Computed values

Calculations on magnesium at the coincidence-lattice interface between Ru(0001) and the Si-terminated (111) face of cubic 3C-SiC (most stable site, one solute atom per 0.76 nm², matched at 4:3 surface cells, rotated by 30°, SiC strained by 1.4% and 1.4%) with DFT-r2SCAN (remark: an idealized interface, with no sites tried inside the SiC) yield a shortest Mg–C interatomic distance involving the solute of 2.55 Å, a shortest Mg–Ru interatomic distance involving the solute of 2.69 Å, a shortest Mg–Si interatomic distance involving the solute of 2.76 Å, a Bader charge of the Mg solute of 1.62 e and a Voronoi polyhedral volume of the Mg solute atom of 14.9 Å^3.